DFT results

HSE06 predicts that GaLiSSe (I2_12_12_1, #24) ((010) in-plane biaxial strain of -3%, no out-of-plane cell relaxation) has a calculated band-gap energy of 3.9 eV.
WC predicts that InMgNiRh (Pmmm, #47) has a calculated band-gap energy of 0.0 eV.